bare W(110) versus amorphous Si3N4 with 4.3 NH2 and 4.3 NH per nm², initial uptake of WCl5 after the inhibitor acetylacetone (enol) (100 Pa; a full layer wherever it stays), precursor at 10 Pa by transition-state theory on rev-vdW-DF2//r2SCAN+rVV10 (no better than guessing on published processes) (remark: this method missed its lab check on sticking probabilities; first steps on ideal surfaces, not a film's selectivity; one patch of a glass that a learned potential made; the limits are for a further step that takes 1 s or no time; the slab has a lower form; this approach missed its lab check on selectivity; uptake on W(110) is rough) => lower limit of log10 of the uptake rate on W(110) over that on Si3N4 (250 °C) -12.5, lower limit of log10 of the uptake rate on W(110) over that on Si3N4 (400 °C) -13.6, lower limit of log10 of the uptake rate on W(110) over that on Si3N4 (550 °C) -14.3, upper limit of log10 of the uptake rate on W(110) over that on Si3N4 (250 °C) -9.9, upper limit of log10 of the uptake rate on W(110) over that on Si3N4 (400 °C) -8.6, upper limit of log10 of the uptake rate on W(110) over that on Si3N4 (550 °C) -7.7